Calculated properties

With RPBE//rev-vdW-DF2, we obtain for surface-bound N(CH3)3 on aluminum-terminated Ni2Al3(10-11) (remark: the same calculation in rev-vdW-DF2 missed its lab check) a chemisorption or physisorption energy (negative if bound) of -0.30 eV and a formation energy (gas-phase references: CH4, NH3, H2) of 2.87 eV.

Calculations on palladium diffusion via vacancies in MoSi2 [I4/mmm] (on Mo's site, paired with a vacancy of Mo) with optB86b-vdW on r²SCAN geometries (remark: not checked against measurements; an upper bound; activation energies built on it missed their lab check) yield a migration energy in the (001) plane of 5.85 eV, an E_m (3D), upper bound of 6.75 eV and a highest transition-state energy among the impurity hops, referenced to the ground-state impurity–vacancy complex of 4.52 eV.

Calculations on the reaction Al(acnac)* + F* + Hacnac(g) → Al(acnac)2* + HF(g) (acnac = 4-iminopent-2-en-2-olate) at the added Al atom (originally bonded to 5 F) on α-AlF3(01-12) with a single AlF3 ad-unit (1.92 nm² cell) with r²SCAN+rVV10 (remark: not checked against measurements; a state may be metastable) yield a ligand uptake energy (negative = exothermic) of -0.59 eV.

Calculations on the reaction La-O + H2O → La-OH + H-O of one molecule with one La-O bond in non-crystalline La2O3 (at one 2.34 Å bond picked as typical, with the attacked La bonded to 7 O, and the leaving O to 4 La at angles of 96°, 102° and 102° to the bond) with PBE0-D3(BJ) on r²SCAN+rVV10 geometries (remark: a learned potential made the glass; the attacked bond doesn't fully break; the search may have missed a lower form) yield a calculated product-state energy gap of the cell at the Gamma point of 5.71 eV.

Calculations on a bilayer of GaSe-type GaInS2 (S-In-Ga-S from the bottom) on HfSe2 with its upper layer shifted 5/12 of the cell's long diagonal from AbC CaaC stacking (sites lettered from the bottom, anions in capitals, strained to a common lattice, AbC AbbA is at 1/3) with r²SCAN+rVV10 (remark: not checked against measurements) yield an energy relative to AbC AbbA stacking of 9.90 meV per unit cell, a vdW gap d_vdW (atomic plane to atomic plane) of 3.158 angstrom and an electrostatic potential offset between vacuum plateaus (top minus bottom) of 383.7 mV.

With binary-encounter-Bethe (BEB) theory on G0W0 levels//ωB97X-D3(BJ), we obtain for gaseous Ga(OMe)2 (name: dimethoxogallium) (remark: not checked against measurements) a σ_ion (total, electron impact, 10 eV) of 0.126 Å², a σ_ion (total, electron impact, 12 eV) of 0.640 Å², a σ_ion (total, electron impact, 15 eV) of 1.81 Å², a σ_ion (total, electron impact, 20 eV) of 4.44 Å², a σ_ion (total, electron impact, 30 eV) of 8.32 Å² and a σ_ion (total, electron impact, 50 eV) of 11.9 Å².

Calculations on polar orthorhombic (Pca21) HfO2 with C on 3.12% of the anion sites and compensating vacancies on 3.12% of the O sites (stress-free, Hf32C2O60 cell) with r2SCAN meta-GGA (remark: not checked against measurements) yield a mean electronic dielectric constant of 5.28.

Calculations on the Mn-H pair (Mn on Cu's site and interstitial H) in CuAl2 [I4/mcm] (θ phase structure, 96-site supercell, 3.39 Å apart, sharing 1 host neighbour, H beside 2 Al) with RPBE on rescaled r²SCAN geometries (remark: not checked against measurements; the functionals find different magnetic states) yield a binding energy of the complex (positive if association is favoured) of 0.031 eV.

With G0W0@ωB97X-D3(BJ)//ωB97X-D3(BJ), we obtain for gaseous SnClBr2 (name: dibromochlorotin) (remark: not checked against measurements) an ionisation energy of occupied level 7, counted from the highest, degenerate levels grouped of 12.3 eV, an ionisation energy of occupied level 8, counted from the highest, degenerate levels grouped of 12.6 eV, an ionisation energy of occupied level 9, counted from the highest, degenerate levels grouped of 12.9 eV, an ionisation energy of occupied level 10, counted from the highest, degenerate levels grouped of 13.0 eV, an ionisation energy of occupied level 11, counted from the highest, degenerate levels grouped of 13.2 eV and an ionisation energy of occupied level 12, counted from the highest, degenerate levels grouped of 13.5 eV.

Calculations on the P63mc phase of GaN incorporating 1.2×10²¹ Cl atoms per cm³ in place of 2.78% of its N atoms (periodic array of neutral dopants, at the undoped r2SCAN lattice, no spin-orbit coupling) with TASK on r²SCAN geometries (remark: not checked against measurements) yield a penetration of the Fermi level into the rigid conduction band of the undoped host filled with as many electrons of 1.806 eV and a rigid-band DOS at E_F of the host at the same n-type carrier concentration of 3.2e+21 per eV per cm³.

With TASK on r²SCAN geometries, we obtain for GaAlAs2 in the P-4m2 structure with 6.25% Te occupancy of the As sublattice (1.4×10²¹ cm⁻³) (ordered alloy, periodic array of neutral dopants, at the undoped r2SCAN lattice, no spin-orbit coupling) (remark: the same calculation in HSE06 missed its lab check) a m_opt,∥c (undoped host, RBA, matched electron concentration) of 0.422 m_e and an optical effective mass normal to c of the undoped host at the same electron density in the rigid-band approximation of 0.364 m_e.

Calculations on the band of the O-H stretch of hydrogen-bonded OH bonded to Hf and Si (one mode per cell) at the reacting site before the step O-H* + O-HfI3* → (O)2HfI2* + HI (earlier: HfI4 binds at O-H and loses I as HI) on a-SiO2 (4.1 OH/nm²) (1.5 nm² cell) with rev-vdW-DF2 (remark: not checked against measurements; one small patch, and a learned potential made the glass) yield a surface-normal component of the infrared intensity per cell of 130 km/mol.

With CCSD(T)//ωB97X-D3(BJ), we obtain for the gas-phase electron-impact dissociative ionization e + NbFCl4 → NbCl4⁺ + F + 2e (remark: not checked against measurements; some of this molecule's thresholds have a large triples correction) a 0 K thermochemical threshold energy of 12.29 eV.

With HISS, we obtain for a Cu_Al center in α-Al2O3 (net spin 1 μB at charge +1 and 2 μB at charge 0) (remark: such values missed their lab check) a structural relaxation energy of the q = +1 state from the atomic positions of the q = 0 state of 0.92 eV, a Huang–Rhys factor in charge state +1, starting from the geometry of charge state 0 of 12, an accepting-mode phonon energy ħΩ for charge state +1, along the +1/0 configuration coordinate of 62 meV, a structural relaxation energy of the q = 0 state from the atomic positions of the q = +1 state of 1.08 eV, a Huang–Rhys factor in charge state 0, starting from the geometry of charge state +1 of 14 and an accepting-mode phonon energy ħΩ for charge state 0, along the +1/0 configuration coordinate of 67 meV.

With r2SCAN meta-GGA, we obtain for BP(100) surface [F-43m] (18.1 Å slab, relaxed in the 1×1 cell, cut between atomic planes 1.13 Å apart, with P outermost on one side and B on the other) (remark: may depend on the slab's thickness) a WF (on the side cut with P outermost) of 6.47 eV and a WF (on the side cut with B outermost) of 4.49 eV.

With r2SCAN meta-GGA, we obtain for an O atom (bonded to 2 In and 2 Ga; 3.15 Å from the defect) at an O vacancy holding one H (charge +1; as H on metal; the missing O was bonded to 4 In; nearest metals In at 2.1 Å, In at 2.1 Å, In at 2.4 Å, In at 2.5 Å and Ga at 3.4 Å) in amorphous In-Ga oxide (In:Ga = 2:1) (remark: not checked against measurements; a learned potential made the glass; without the cell's charged background, about 0.2 eV higher per unit of positive charge; with the core hole its sign may differ) an O 1s binding energy shift without final-state effects, relative to the O average in the defect-free film of 0.09 eV and an O 1s BE shift (initial state only, same atom, defective minus pristine) of 0.10 eV.

Calculations on the reaction As-As + H2 → As-H + H-As of one molecule with one As-As bond in non-crystalline As2Se3 (at one 2.54 Å bond picked as typical, with the attacked As bonded to 2 Se and 1 As, and the leaving As to 2 Se and 1 As at angles of 86° and 96° to the bond) with r²SCAN+rVV10 (remark: this method missed its lab check on reaction energies; a learned potential made the glass) yield a ΔG of reaction at 25 °C, 1 bar per gas of 0.81 eV, a ΔG of reaction at 400 °C, 1 bar per gas of 1.27 eV and a ΔG of reaction at 900 °C, 1 bar per gas of 1.87 eV.

With r²SCAN on r²SCAN+rVV10 geometries, we obtain for a Ge atom (in GeH3; bonded to 3 H, and to 3 Co of the surface) of the adsorbed product of the step GeH4 → GeH3* + H* on uncovered (0001) face of cobalt (coverage 1.19 per nm²) (remark: the product may have lower forms) a Ge Bader charge (ground state) of 0.75 e, a QTAIM charge of Ge in the presence of the core hole, including the hole's charge of 0.56 e and a number of electrons gained by the adsorbate on core-hole formation from Bader analysis, which overestimates the charge transfer of 0.89.

Calculations on a Zn atom (bonded to 5 O; to 6 O without the defect; 2.47 Å from the defect) at an O vacancy (charge +2; the missing O was bonded to 2 In and 2 Zn; nearest metals In at 2.2 Å, Zn at 2.5 Å, Zn at 2.5 Å, Zn at 2.9 Å and Zn at 3.2 Å) in a-In–Ga–Zn–O with cation ratio In:Ga:Zn = 5:1:6 with r2SCAN meta-GGA (remark: such values missed their lab check; a learned potential made the glass; includes a lasting rearrangement of the glass) yield a C_Q (e²qQ/h) of ⁶⁷Zn of 15.5 MHz and an EFG asymmetry parameter η of 0.52.

With G0W0@ωB97X-D3(BJ)//ωB97X-D3(BJ), we obtain for gaseous MoSCl3 (name: trichlorosulfidomolybdenum) (remark: not checked against measurements) an ionisation energy of occupied level 7, counted from the highest, degenerate levels grouped of 12.5 eV, an ionisation energy of occupied level 8, counted from the highest, degenerate levels grouped of 13.2 eV, an ionisation energy of occupied level 9, counted from the highest, degenerate levels grouped of 13.4 eV, an ionisation energy of occupied level 10, counted from the highest, degenerate levels grouped of 13.8 eV, an ionisation energy of occupied level 11, counted from the highest, degenerate levels grouped of 14.2 eV and an ionisation energy of occupied level 12, counted from the highest, degenerate levels grouped of 21.5 eV.

Calculations on a Zn atom (bonded to 4 O; 3.40 Å from the defect) at an O vacancy (charge 0; the missing O was bonded to 1 In and 3 Zn; nearest metals Zn at 1.6 Å, Zn at 1.8 Å, Zn at 1.8 Å, In at 2.6 Å and Zn at 3.1 Å) in amorphous ternary oxide containing indium and zinc in a mole ratio of 1 to 3 with HSE06 on r²SCAN geometries (remark: such values missed their lab check; a learned potential made the glass) yield a C_Q (e²qQ/h) of ⁶⁷Zn of -13.1 MHz.

With DD-RSH-CAM, we obtain for a vanadium atom occupying a bismuth lattice site in BiSbTe3 [P2/m] (an ordered alloy) (remark: this charge state isn't settled) a closest vanadium–tellurium distance, charge state -1 of 2.92 angstrom and a V displacement from the ideal lattice site, charge state -1 of 0.24 angstrom.

With LDA on r²SCAN+rVV10 geometries, we obtain for a shorted metal-ferroelectric-metal structure of Pca2_1 Hf0.5Zr0.5O2(001) with O-terminated IrO2(100) as top and bottom electrodes (8 cation planes thick, ordered alloy, rutile IrO2 strained to fit the film, abrupt single-domain model, polarization counted from cubic fluorite, with 1 O added for each outermost cation at its top interface) (remark: not checked against measurements) an energy of the up-polarized state relative to the down-polarized state of -1.03 J m⁻².

Calculations on Fe_i migration in MgO [Fm-3m] (path: the lowest for long-range travel, charge 0) with HSE06 hybrid DFT (remark: a rival form or path lies close; not checked against measurements) yield a volume of migration, defined as +∂E_m/∂p of -1.1 Å³.